Simulation summary

Within DFT-LDA, a two-dimensional structure of gallium(II) telluride is found to have an electron affinity χ of 3.84 eV.